{"compound": "CH2NH2(ads) → CH2(ads) + NH2(ads) on Ni2Al3(10-11) with Al termination", "method": "harmonic transition-state theory on rev-vdW-DF2", "remark": "this method missed its lab check on barriers", "decadic logarithm of the forward rate coefficient in s⁻¹ at 200 °C": 0.7, "decadic logarithm of the forward rate coefficient in s⁻¹ at 300 °C": 3.1, "decadic logarithm of the forward rate coefficient in s⁻¹ at 400 °C": 4.8, "log10 of the reverse rate constant in s⁻¹ at 300 °C, per site at unit coverages": -7.5}
{"compound": "Al(N(CH3)2)2(Me-amd)(ad) → Al(N(CH3)2)(Me-amd)(ad) + N(CH3)2(ad) (RuAl(110) slab, Al/Ru termination)", "system": "Me-amd: N,N'-dimethylacetamidinate", "method": "harmonic transition-state theory on optB88-vdW//rev-vdW-DF2", "remark": "the same calculation in rev-vdW-DF2 missed its lab check on barriers", "decadic logarithm of the forward rate coefficient in s⁻¹ at 200 °C": 6.3, "decadic logarithm of the forward rate coefficient in s⁻¹ at 300 °C": 7.4, "decadic logarithm of the forward rate coefficient in s⁻¹ at 400 °C": 8.2, "log10 of the reverse rate constant in s⁻¹ at 300 °C, per site at unit coverages": 2.2, "log10 of the reactive uptake coefficient per gas-surface collision at T = 300 °C": 0.0}
{"compound": "dissociation of adsorbed Si2Cl6 into 2 SiCl3* on Si-terminated TaSi2(10-12) precovered with 2.6 N(CH3)2 nm⁻²", "system": "cell cross-section 1.53 nm^2", "method": "harmonic transition-state theory on RPBE//rev-vdW-DF2", "remark": "a lower path, on which other bonds change too, may exist; only an estimate, as no saddle converged; may be too fast, as any rise to the separated fragments isn't counted; the reactant is unbound in this method, so this means little", "decadic logarithm of the forward rate coefficient in s⁻¹ at 200 °C": -7.5, "decadic logarithm of the forward rate coefficient in s⁻¹ at 300 °C": -3.9, "decadic logarithm of the forward rate coefficient in s⁻¹ at 400 °C": -1.4}
{"compound": "SiH3N(CH3)2* → SiH2N(CH3)2* + H* on the Ni-terminated δ-Ni2Si(100) surface (b < a < c setting) with 13.4 Si/nm² preadsorbed", "system": "cell cross-section 1.05 nm^2", "method": "harmonic transition-state theory on r²SCAN+rVV10//rev-vdW-DF2", "remark": "the same calculation in rev-vdW-DF2 missed its lab check on clean surfaces' barriers; the surface itself rearranges; may be too fast, as any rise to the separated fragments isn't counted", "decadic logarithm of the forward rate coefficient in s⁻¹ at 200 °C": 7.6, "decadic logarithm of the forward rate coefficient in s⁻¹ at 300 °C": 8.4, "decadic logarithm of the forward rate coefficient in s⁻¹ at 400 °C": 9.0, "log10 of the reactive uptake coefficient per gas-surface collision at T = 300 °C": -0.1}
{"compound": "formation of SiH3* and H* from SiH4* on the Ni/Si-terminated NiSi(111) slab with PF3 preadsorbed at a surface density of 2.6 nm⁻²", "system": "cell cross-section 1.16 nm^2", "method": "harmonic transition-state theory on optB88-vdW//rev-vdW-DF2", "remark": "the same calculation in rev-vdW-DF2 missed its lab check on clean surfaces' barriers", "decadic logarithm of the forward rate coefficient in s⁻¹ at 200 °C": 8.8, "decadic logarithm of the forward rate coefficient in s⁻¹ at 300 °C": 9.3, "decadic logarithm of the forward rate coefficient in s⁻¹ at 400 °C": 9.6, "log10 of the reverse rate constant in s⁻¹ at 300 °C, per site at unit coverages": -0.8, "log10 of the reactive uptake coefficient at 300 °C, excluding site blocking by the layer": -2.1}
{"compound": "the reaction AlCpCl* → Al(Cp)* + Cl* on Al/Ir-terminated IrAl(110)", "method": "harmonic transition-state theory on RPBE//rev-vdW-DF2", "remark": "an adsorbate's ring lies on the surface, and has nearly left its metal", "decadic logarithm of the forward rate coefficient in s⁻¹ at 200 °C": 6.2, "decadic logarithm of the forward rate coefficient in s⁻¹ at 300 °C": 7.7, "decadic logarithm of the forward rate coefficient in s⁻¹ at 400 °C": 8.8}
{"compound": "the reaction (CH3)2NNH2* → N(CH3)2* + NH2* on Rh(111) precovered with 1.9 acac per nm²", "system": "1.57 nm² cell, acac: acetylacetonate", "method": "harmonic transition-state theory on r²SCAN+rVV10//rev-vdW-DF2", "remark": "the same calculation in rev-vdW-DF2 missed its lab check on clean surfaces' barriers; the slab's lower magnetic state isn't used; may be too fast, as any rise to the separated fragments isn't counted", "decadic logarithm of the forward rate coefficient in s⁻¹ at 200 °C": 9.0, "decadic logarithm of the forward rate coefficient in s⁻¹ at 300 °C": 10.1, "decadic logarithm of the forward rate coefficient in s⁻¹ at 400 °C": 10.9}
{"compound": "step MoOF4* + H* → MoOF3* + HF* on Mo(110) with a preadsorbed H coverage of 10.7 nm⁻²", "system": "cell cross-section 1.12 nm^2", "method": "harmonic transition-state theory on optB88-vdW//rev-vdW-DF2", "remark": "the same calculation in rev-vdW-DF2 missed its lab check on clean surfaces' barriers; the barrier may be too high, as the path starts above the reactants' lowest state; the barrier may be too low, as DFT didn't follow the whole path; may be too fast, as any rise to the separated fragments isn't counted", "log10(kf/s⁻¹) at 200 °C, per site at unit coverages": -4.3, "log10(kf/s⁻¹) at 300 °C, per site at unit coverages": -1.2, "log10(kf/s⁻¹) at 400 °C, per site at unit coverages": 1.0}
{"compound": "the reaction CH2CH(CH2)O* + O* → CH2CH(CH)O* + OH* on Ir(100)", "method": "harmonic transition-state theory on r²SCAN+rVV10//rev-vdW-DF2", "remark": "the same calculation in rev-vdW-DF2 missed its lab check on barriers", "log10(kf/s⁻¹) at 200 °C, per site at unit coverages": 3.4, "log10(kf/s⁻¹) at 300 °C, per site at unit coverages": 5.1, "log10(kf/s⁻¹) at 400 °C, per site at unit coverages": 6.2, "log10 of the reverse rate constant in s⁻¹ at 300 °C, per site at unit coverages": 3.5}
{"compound": "transfer of one hydrogen atom from SiH3N(CH3)2* to the surface, leaving SiH2N(CH3)2*, on Cl-modified CoSi(100) (Co/Si-terminated, 8.5 preadsorbed Cl/nm²)", "system": "cell cross-section 1.17 nm^2", "method": "harmonic transition-state theory on RPBE//rev-vdW-DF2", "remark": "the surface itself rearranges; the layer rearranges into a higher form than its reference, and a lower one may exist; may be too fast, as any rise to the separated fragments isn't counted; the reactant is unbound in this method, so this means little", "decadic logarithm of the forward rate coefficient in s⁻¹ at 200 °C": -5.8, "decadic logarithm of the forward rate coefficient in s⁻¹ at 300 °C": -2.8, "decadic logarithm of the forward rate coefficient in s⁻¹ at 400 °C": -0.7}
{"compound": "reaction Ti(N(CH3)2)(NH3)(Cp)* → Ti(N(CH3)2)(Cp)* + NH3* on N/Ti-terminated TiN(100)", "method": "harmonic transition-state theory on RPBE//rev-vdW-DF2", "decadic logarithm of the forward rate coefficient in s⁻¹ at 200 °C": 13.0, "decadic logarithm of the forward rate coefficient in s⁻¹ at 300 °C": 13.0, "decadic logarithm of the forward rate coefficient in s⁻¹ at 400 °C": 13.0, "log10 of the reverse rate constant in s⁻¹ at 300 °C, per site at unit coverages": 7.2}
{"compound": "RuF5(ads) → RuF4(ads) + F(ads) over Cl-precovered (6.2 per nm²) Ru/Si-terminated RuSi(110) of the CsCl type", "system": "cell cross-section 0.97 nm^2", "method": "harmonic transition-state theory on rev-vdW-DF2", "remark": "this method missed its lab check on clean surfaces' barriers; the surface itself rearranges; an adsorbed state may be short-lived; the saddle has no imaginary mode on a rigid slab; the search may have missed a lower arrangement of the layer; may be too fast, as any rise to the separated fragments isn't counted", "decadic logarithm of the forward rate coefficient in s⁻¹ at 200 °C": 12.2, "decadic logarithm of the forward rate coefficient in s⁻¹ at 300 °C": 12.3, "decadic logarithm of the forward rate coefficient in s⁻¹ at 400 °C": 12.3}
{"compound": "decomposition of surface-bound Zn(C2H5)2F to surface-bound Zn(C2H5)2 and fluorine adatom on W(110)", "method": "harmonic transition-state theory on RPBE//rev-vdW-DF2", "remark": "an adsorbate has partly split; further bonds break past the saddle", "decadic logarithm of the forward rate coefficient in s⁻¹ at 200 °C": 13.0, "decadic logarithm of the forward rate coefficient in s⁻¹ at 300 °C": 13.1, "decadic logarithm of the forward rate coefficient in s⁻¹ at 400 °C": 13.1}
{"compound": "the reaction SiCl3OCH(CH3)2* → SiCl2OCH(CH3)2* + Cl* on Si/Ti-terminated Ti5Si3(0001)", "method": "harmonic transition-state theory on r²SCAN+rVV10//rev-vdW-DF2", "remark": "the same calculation in rev-vdW-DF2 missed its lab check on barriers; run without spin, with rev-vdW-DF2's change with spin added; the program warned about an electronic state; an earlier saddle may be higher; further bonds break past the saddle", "decadic logarithm of the forward rate coefficient in s⁻¹ at 200 °C": 11.8, "decadic logarithm of the forward rate coefficient in s⁻¹ at 300 °C": 11.9, "decadic logarithm of the forward rate coefficient in s⁻¹ at 400 °C": 12.0, "log10 of the reverse rate constant in s⁻¹ at 300 °C, per site at unit coverages": -9.2, "log10 of the reactive uptake coefficient per gas-surface collision at T = 300 °C": 0.0}
{"compound": "the reaction MoBr2* + H* → MoBr* + HBr* on Mo/Si-terminated tetragonal MoSi2(110)", "method": "harmonic transition-state theory on RPBE//rev-vdW-DF2", "remark": "no saddle, and the path may rise further", "log10(kf/s⁻¹) at 200 °C, per site at unit coverages": -6.6, "log10(kf/s⁻¹) at 300 °C, per site at unit coverages": -3.2, "log10(kf/s⁻¹) at 400 °C, per site at unit coverages": -0.7, "log10 of the reverse rate constant in s⁻¹ at 300 °C, per site at unit coverages": 9.9}
{"compound": "SiH2Cl2(ads) → SiHCl2(ads) + H(ads) on Si-terminated CoSi2(111) at a Cp precoverage of 4.0 nm⁻²", "system": "cell cross-section 1.49 nm^2", "method": "harmonic transition-state theory on RPBE//rev-vdW-DF2", "remark": "the layer has a lower arrangement that the search missed; the layer rearranges into a higher form than its reference, and a lower one may exist; the reactant is unbound in this method, so this means little", "decadic logarithm of the forward rate coefficient in s⁻¹ at 200 °C": -7.7, "decadic logarithm of the forward rate coefficient in s⁻¹ at 300 °C": -4.5, "decadic logarithm of the forward rate coefficient in s⁻¹ at 400 °C": -2.2}
{"compound": "reaction H2O* + O* → 2 OH* on Al-terminated D023-ZrAl3(110)", "method": "harmonic transition-state theory on RPBE//rev-vdW-DF2", "remark": "the barrier may be too low, as DFT didn't follow the whole path", "log10(kf/s⁻¹) at 200 °C, per site at unit coverages": 10.1, "log10(kf/s⁻¹) at 300 °C, per site at unit coverages": 10.4, "log10(kf/s⁻¹) at 400 °C, per site at unit coverages": 10.6, "log10 of the reverse rate constant in s⁻¹ at 300 °C, per site at unit coverages": 3.1}
{"compound": "Zn(C2H5)2* → Zn(C2H5)* + C2H5* on Ru(0001) precovered with 15.7 Zn atoms/nm²", "system": "cell cross-section 1.02 nm^2", "method": "harmonic transition-state theory on optB88-vdW//rev-vdW-DF2", "remark": "the same calculation in rev-vdW-DF2 missed its lab check on clean surfaces' barriers; may be too fast, as any rise to the separated fragments isn't counted", "decadic logarithm of the forward rate coefficient in s⁻¹ at 200 °C": 10.2, "decadic logarithm of the forward rate coefficient in s⁻¹ at 300 °C": 10.5, "decadic logarithm of the forward rate coefficient in s⁻¹ at 400 °C": 10.7, "log10 of the reactive uptake coefficient per gas-surface collision at T = 300 °C": -0.8}
{"compound": "C2H2 decomposition (C2H2* → 2 CH*) on Al/Co-terminated CoAl(110) predosed with 4.4 AlCl per nm²", "system": "cell cross-section 0.91 nm^2", "method": "harmonic transition-state theory on r²SCAN+rVV10//rev-vdW-DF2", "remark": "the same calculation in rev-vdW-DF2 missed its lab check on clean surfaces' barriers; the barrier may be too high, as the path starts above the reactants' lowest state; the slab's lower magnetic state isn't used", "decadic logarithm of the forward rate coefficient in s⁻¹ at 200 °C": -6.0, "decadic logarithm of the forward rate coefficient in s⁻¹ at 300 °C": -2.7, "decadic logarithm of the forward rate coefficient in s⁻¹ at 400 °C": -0.3, "log10 of the reverse rate constant in s⁻¹ at 300 °C, per site at unit coverages": 0.4}
{"compound": "reaction Hf(cyclo[CCHCHCHCH])Cp(NH)* → Hf(cyclo[CCHCHCHCH])(Cp)* + NH* on Hf/N-terminated HfN(100)", "method": "harmonic transition-state theory on optB88-vdW//rev-vdW-DF2", "remark": "the same calculation in rev-vdW-DF2 missed its lab check on barriers", "decadic logarithm of the forward rate coefficient in s⁻¹ at 200 °C": -12.7, "decadic logarithm of the forward rate coefficient in s⁻¹ at 300 °C": -8.4, "decadic logarithm of the forward rate coefficient in s⁻¹ at 400 °C": -5.4, "log10 of the reverse rate constant in s⁻¹ at 300 °C, per site at unit coverages": 6.8}
{"compound": "the reaction Hdmap* → dmap* + H* on Al-terminated NiAl(100)", "system": "Hdmap: 1-dimethylamino-2-propanol, dmap: 1-dimethylamino-2-propoxide", "method": "harmonic transition-state theory on optB88-vdW//rev-vdW-DF2", "remark": "the same calculation in rev-vdW-DF2 missed its lab check on barriers", "decadic logarithm of the forward rate coefficient in s⁻¹ at 200 °C": 13.0, "decadic logarithm of the forward rate coefficient in s⁻¹ at 300 °C": 13.1, "decadic logarithm of the forward rate coefficient in s⁻¹ at 400 °C": 13.1, "log10 of the reverse rate constant in s⁻¹ at 300 °C, per site at unit coverages": -2.9, "log10 of the reactive uptake coefficient per gas-surface collision at T = 300 °C": 0.0}
{"compound": "the reaction AlH3(N(CH3)3)* → AlH3* + N(CH3)3* on Al-terminated Al3Ti(110) precovered with 3.6 N(CH3)2 per nm²", "system": "1.4 nm² cell", "method": "harmonic transition-state theory on optB88-vdW//rev-vdW-DF2", "remark": "the same calculation in rev-vdW-DF2 missed its lab check on clean surfaces' barriers; an adsorbed state may be short-lived; it may split as it lands; getting through the layer probably has a higher barrier; no saddle, as the path falls straight to the products; may be too fast, as any rise to the separated fragments isn't counted", "decadic logarithm of the forward rate coefficient in s⁻¹ at 200 °C": 10.3, "decadic logarithm of the forward rate coefficient in s⁻¹ at 300 °C": 10.3, "decadic logarithm of the forward rate coefficient in s⁻¹ at 400 °C": 10.4}
{"compound": "the reaction CH2NH* → CH2N* + H* on Al/Cu-terminated θ-CuAl2(101)", "method": "harmonic transition-state theory on r²SCAN+rVV10//rev-vdW-DF2", "remark": "the same calculation in rev-vdW-DF2 missed its lab check on barriers", "decadic logarithm of the forward rate coefficient in s⁻¹ at 200 °C": 2.1, "decadic logarithm of the forward rate coefficient in s⁻¹ at 300 °C": 4.1, "decadic logarithm of the forward rate coefficient in s⁻¹ at 400 °C": 5.5, "log10 of the reverse rate constant in s⁻¹ at 300 °C, per site at unit coverages": 2.7, "log10 of the reactive uptake coefficient per gas-surface collision at T = 300 °C": 0.0}
{"compound": "decomposition of surface-bound Pt(CH3) to surface-bound Pt(CH2) and hydrogen adatom on Pt(111)", "method": "harmonic transition-state theory on r²SCAN+rVV10//rev-vdW-DF2", "remark": "the same calculation in rev-vdW-DF2 missed its lab check on barriers; the barrier may be too low, as DFT didn't follow the whole path", "decadic logarithm of the forward rate coefficient in s⁻¹ at 200 °C": 4.8, "decadic logarithm of the forward rate coefficient in s⁻¹ at 300 °C": 6.0, "decadic logarithm of the forward rate coefficient in s⁻¹ at 400 °C": 7.0, "log10 of the reverse rate constant in s⁻¹ at 300 °C, per site at unit coverages": 5.4}